DFT results

Formula; Symmetry; System; Theory; N↑ − N↓ summed over all B atoms [electrons]; N↑ − N↓ summed over all N atoms [electrons]; N↑ − N↓ summed over all Si atoms [electrons]
BN; F-43m; Si on B's site next to a vacancy of N, charge -1, spin 1/2, about C1 symmetry; DD-PBE0 on HSE06 geometries; 0.60; 0.21; 0.19